DFT results

Task: estimate the r²SCAN result for NbAs in P-6m2.
Answer: phonon-limited resistivity at 300 K along the most conductive direction (r2SCAN) 15.31 micro-ohm cm, maximum-to-minimum directional resistivity ratio from the r²SCAN functional 2.63, Ziman resistivity ρ$_e$-ph at T = 77 K (r²SCAN) 2.88 micro-ohm cm, temperature coefficient of resistivity (TCR) due to electron-phonon scattering at 300 K, calculated with r2SCAN 0.386 % per K, electron transport lifetime τ$_{tr}$ at 300 K (Drude model, r2SCAN) 48.6 fs and Drude plasma frequency calculated with r2SCAN 1.96 eV